Computed values

When the asymmetric Σ17 61.9° (1 5̄ 5)/(7̄ 1̄ 1) GB in fluorite-type CoSi₂ with interstitial C (107 sites prescreened with a machine-learned potential, this one at rank 1 from the most stable, 0.99 solute atoms per square nanometre) is calculated with r2SCAN (remark: not checked against measurements; may depend on the cell's size), the segregation energy relative to the most stable site in bulk CoSi₂ (negative if bound) is -0.69 eV.